Simulation summary

## Re3Si (Pm-3n, #223)
DFT-r2SCAN results
heat of formation: 0.23 eV atom⁻¹
expt.: Re3Si (phase not stated): formation enthalpy = -51.7 kJ/mol (298 K)

## Co4PtSi5 (P4/m, #83)
SevenNet-l3i5 (machine-learned potential) results
heat of formation: -0.38 eV atom⁻¹

## Sc6C2N (C2/m, #12)
rSCAN results
remark: doubtful: it includes the strain energy of another functional's geometry
heat of formation: -0.92 eV atom⁻¹

## LiZrIrSn (F-43m)
DFT (LDA) results
heat of formation: -0.82 eV atom⁻¹

## Pb7Sn2 (P-31m, #162)
rSCAN results
remark: doubtful: it includes the strain energy of another functional's geometry
heat of formation: 0.04 eV atom⁻¹

## Mn3Co4Ge (Cmcm, #63)
BEEF-vdW results
remark: doubtful: it includes the strain energy of another functional's geometry
heat of formation: -0.15 eV atom⁻¹

## Rh5Ge (C2/m)
PET-MAD-S 1.6 (machine-learned potential) results
heat of formation: -0.12 eV atom⁻¹

## CuAl2-type Cr2B
DFT-HSE06 results
remark: doubtful: it includes the strain energy of another functional's geometry
heat of formation: 0.34 eV atom⁻¹